DFT results

formula, symmetry, system, theory, remark, result
AgNi6Au, P4/mmm, -, GGA-PBEsol, -, electronic DOS in a window of about ±0.2 eV centered on the Fermi energy 1.557 states/eV per atom; degree of spin polarisation around E_F -73.56 %; highest spin magnetic moment among all atomic sites 0.512 Bohr magnetons; magnetocrystalline anisotropy K per atom (K > 0 for an easy axis) -0.052 meV atom⁻¹; magnetocrystalline anisotropy energy density (positive for an easy axis) -0.692 MJ/m³; atomic orbital magnetic moment (most magnetic element) 0.038 Bohr magnetons
C₂GaGeMo₄, "P-6m2, No. 187", -1.5% uniaxial strain along [0001], PET-MAD-S 1.6 (machine-learned potential), -, mean atomic volume 13.2 Å³/atom
AgGa₂Sc₂, "P4/mbm, No. 127", -, SevenNet-l3i5 (machine-learned potential), -, mean atomic volume 19.3 Å³/atom
BaYAg4, F-43m, -, MS2, -, electronic DOS in a window of about ±0.2 eV centered on the Fermi energy 0.742 states/eV per atom
CoNiRu, "P3m1, No. 156", -, LDA, -, net magnetic moment μ 0.66 μ_B/atom
C₈H₂₆Al₂N₄, "P-1, No. 2", -, GW (G0W0 from PBE), -, theoretical lowest direct bandgap 6.141 eV
Cd₅SSe₅Zn, "P3m1, No. 156", -, r²SCAN, -, formation energy per atom -0.74 eV atom⁻¹
Co₃GeY₃, "Cmcm, No. 63", -, HSE, doubtful: it relaxed to a cell whose proportions differ from the given one's by over 8%, theoretical band-gap energy 0.00 eV
CrN₄Zr₃, "R-3m, No. 166", -, SevenNet-0 (machine-learned potential), -, formation energy per atom -1.32 eV atom⁻¹
Co₅Zr, "F-43m, No. 216", -, GGA-PBEsol, -, "c44 90.32 GPa; highest spin magnetic moment among all atomic sites 1.670 Bohr magnetons; Poisson's ratio from the Hill-averaged bulk and shear moduli 0.326; speed of sound (longitudinal, polycrystalline) 6.012 km s⁻¹; isotropic aggregate V_S 3.058 km s⁻¹; Debye temperature derived from elastic moduli 444.1 K"
FePt4Pd, P4/mmm, spins up-up-down, LDA, -, net magnetic moment μ 0.15 μ_B/atom
Ni₇PtSn₈, "P-3m1, No. 164", -, r²SCAN, -, a 7.944 Å; length of lattice vector c 5.110 Å; crystallographic density D_x 9.250 g cm⁻³; mean nearest-neighbor separation 2.570 Å; shortest Ni nearest-neighbour distance 2.555 Å; maximum first-shell bond length around nickel 2.665 Å